monoclinic magnesium silver gallium telluride MgAgGaTe3 [Cm] / optPBE-vdW / incompressibility 37 GPa
monoclinic strontium potassium thallium oxide Sr2K3TlO4 [Cm] / r2SCAN+D3(BJ) / incompressibility 29 GPa
orthorhombic Ru-Al-Ni compound Ru2AlNi [Pmm2] / PBEsol / incompressibility 239 GPa
tetragonal MgBeGe2As4 [I-4] / SevenNet-l3i5 (machine-learned potential) / incompressibility 57 GPa
La2CN2O2 [P-3m1] / PBEsol / incompressibility 107 GPa
tetragonal Ge5C3 [I-42m] / PET-OMat-S+D3(BJ) (machine-learned potential) / incompressibility 136 GPa
monoclinic In2Al5N4As3 [Cm] / PBEsol / incompressibility 110 GPa
tetragonal GaAl2As2Sb [I-4m2] / PET-OMAD-S (machine-learned potential) / incompressibility 59 GPa
tetragonal rhodium gallium boride Rh2GaB2 [I4/mmm] / PBEsol / incompressibility 232 GPa
orthorhombic hafnium zirconium niobium nitride HfZr2NbN4 [Pmmm] / SevenNet-0 (machine-learned potential) / incompressibility 282 GPa
hexagonal Nb3CN2 [P-62m] / PBEsol / incompressibility 320 GPa
orthorhombic Cd2Zn3Se4Te [Imm2] / PET-MAD-S 1.6+D3(BJ) (machine-learned potential) / incompressibility 54 GPa
tetragonal Nb-Ru-Ni-Al compound NbRuNiAl [P4mm] / PBEsol / incompressibility 203 GPa
monoclinic Ba-Ca-Pd compound BaCaPd [P2_1/m] / HISS / incompressibility 18 GPa
orthorhombic GaTaO4 (gallium tantalate) [Cmmm] / PET-MAD-S 1.6 (machine-learned potential) / incompressibility 214 GPa
monoclinic Fr2Li3IBr4 [Cm] / PET-MAD-S 1.6+D3(BJ) (machine-learned potential) / incompressibility 17 GPa